First-principles data

Q: What does rMS-RPBEl give for ordered Sc$_{2}$Te$_{0.25}$Se$_{0.75}$ (space group Amm2)?
A: The density of states N(E) averaged over approximately E$_{F}$ ± 0.4 eV is 0.786 states/eV per atom.

Q: What does r2SCAN+D3(BJ)-ATM give for NaTaN$_{2}$ (space group I$\bar{4}$2d)?
A: The atomic volume is 15.4 Å³ per atom.

Q: What does MVS give for a 2D form of LiH$_{2}$N (space group C2/c) (number of layers: 3)?
A: The conduction-band effective mass is 0.58 m_0.

Q: What does rev-vdW-DF2 give for W$_{4}$Sn$_{2}$TeS$_{7}$Se$_{4}$ (space group P1)?
A: The atomic volume is 21.5 Å³ per atom.

Task: estimate the PBEsol+DMFT result for a Gd substitutional on Ru in CsCl-type RuAl (25% Gd doping).
Answer: largest local d moment surviving at long times in the paramagnet 0.075 μ_B and maximum short-time (τ = 0) d-shell moment 1.442 μ_B

Task: estimate the DFT (r2SCAN) result for Sc$_{2}$MoSi$_{2}$(1 0 0) (space group P4/mbm) (film thickness 10.0 Å).
Answer: mean nearest-neighbor separation 2.557 Å, slab thickness between the outermost nuclei 8.777 Å and minimum interatomic distance 2.411 Å

Q: What does hybrid DFT (HSE06) give for the (10-10) surface of Fe6SiGe2 (space group P-62m) (22.3 Å film)?
A: The vacuum work function is 4.52 eV.

Task: estimate the DFT (r2SCAN) result for ordered Hf$_{4.5}$Ti$_{0.5}$N$_{2}$ (space group P$\bar{1}$) (pair in the close arrangement).
Answer: density of states N(E) averaged over approximately E$_{F}$ ± 0.4 eV 0.525 states/eV per atom and defect–defect interaction energy (negative if attractive) -0.033 eV

Q: What does hybrid DFT (HSE06) give for the (11-20) surface of Cs2KI3 (space group P-3m1) (7.9 Å film)?
A: The VBM depth below vacuum is 5.69 eV.

Task: estimate the DFT (PBEsol) result for BaPtZn(11$\bar{2}$0) (space group P$\bar{6}$m2) (film thickness 4.4 Å) (remark: doubtful).
Answer: density of states N(E) averaged over approximately E$_{F}$ ± 0.2 eV 0.399 states/eV per atom

Task: estimate the hybrid DFT (HSE06) result for neutral antisite Si on the Co sublattice (next to 1 Al and 7 Si) in Co$_{3}$AlSi$_{5}$ (space group P$\bar{1}$) (36-atom supercell, referenced to the pure elements) (remark: doubtful: it includes the strain energy of another functional's geometry).
Answer: defect formation enthalpy ΔH$_{f}$ 0.67 eV

Task: estimate the DFT (PBEsol) result for RhZnSn (space group F$\bar{4}$3m).
Answer: density of states N(E) averaged over approximately E$_{F}$ ± 0.4 eV 0.458 states/eV per atom

Task: estimate the DFT (r2SCAN) result for a neutral Zn vacancy in Zr3ZnIn2 (space group P4/mmm) (24-atom cell).
Answer: density of states N(E) averaged over approximately E$_{F}$ ± 0.4 eV 0.709 states/eV per atom

Task: estimate the HSEsol result for a sheet of InSnTe (space group R-3m) (1 layer).
Answer: calculated E$_{g}$^dir 0.784 eV

Task: estimate the HSE12 result for a neutral H interstitial in Ca3Mg2Ag (space group C2/m) (36-atom cell).
Answer: density of states N(E) averaged over approximately E$_{F}$ ± 0.4 eV 0.564 states/eV per atom

Task: estimate the MACE-MPA-0+D3(BJ) (machine-learned potential) result for NbV$_{3}$O$_{10}$ (space group Pm).
Answer: bulk modulus K 80 GPa

Q: What does r2SCAN+rVV10 give for a sheet of SnI2 (space group C2/m) (1 layer)?
A: The cleavage energy is 0.18 J/m^2.

Task: estimate the vdW-DF-C09 result for a neutral Au vacancy in Sr$_{2}$Ca$_{2}$Au (space group C2/m) (supercell of 30 atoms).
Answer: density of states N(E) averaged over approximately E$_{F}$ ± 0.4 eV 0.962 states/eV per atom

Q: What does MEAM (force field) give for Pt$_{3}$Ni$_{7}$ (space group C2/m)?
A: The atomic volume is 12.2 Å³ per atom.

Q: What does r2SCAN+D3(BJ) give for La$_{2}$Ir (space group P$\bar{3}$m1)?
A: The density of states N(E) averaged over approximately E$_{F}$ ± 0.4 eV is 0.825 states/eV per atom.

Q: What does DFT (r2SCAN) give for neutral antisite Ca on the Al sublattice (site 3 of 3) in Ca$_{2}$PtPd$_{3}$Al$_{4}$ (space group P$\bar{4}$m2) (40-atom supercell, referenced to the pure elements)?
A: The defect formation enthalpy ΔH$_{f}$ is 1.40 eV.

Task: estimate the DFT (r2SCAN) result for Zn$_{26}$FeSe$_{27}$ (space group F$\bar{4}$3m).
Answer: lattice parameter a 17.00 Å

Q: What does SOGGA give for Sr$_{4}$ZnIn$_{3}$(1 1 0) (space group P4/mmm) (film thickness 13.9 Å)?
A: The density of states N(E) averaged over approximately E$_{F}$ ± 0.2 eV is 0.768 states/eV per atom.

Task: estimate the hybrid DFT (HSE06) result for Sc$_{2}$SnN (space group R$\bar{3}$m).
Answer: density of states N(E) averaged over approximately E$_{F}$ ± 0.2 eV 0.239 states/eV per atom and Fermi-surface average of v$_{F}$ 6.896 10⁵ m/s